First-principles data

When tetragonal indium bismuth phosphide (In2BiP) (space group #122) is calculated with HSE06, the magnetic moment is 0.00 μB per atom.
We ran r2SCAN on Rh2InSi (space group Pnma) and found that its magnetic moment is 0.00 μB per atom.
We ran r2SCAN on trigonal Ti-Ta-Fe-Al compound TiTa2Fe8Al (space group #156) and found that its magnetic moment is 1.26 μB per atom.
When triclinic Sb16Se21S3 (space group #2) is calculated with r2SCAN+rVV10, the magnetic moment is 0.00 μB per atom.
When CrB-type zirconium monosilicide is calculated with r2SCAN, the magnetic moment is 0.00 μB per atom.
When orthorhombic sodium vanadium oxide (NaV2O5) (space group #59) is calculated with r2SCAN+U, the magnetic moment is 0.00 μB per atom.
We ran HSE06 on defect chalcopyrite manganese gallium selenide and found that its magnetic moment is 0.00 μB per atom.
We ran r2SCAN on tetragonal Re-Ni compound ReNi (space group #123) (remark: the magnetic order is undecided) and found that its magnetic moment is 0.14 μB per atom.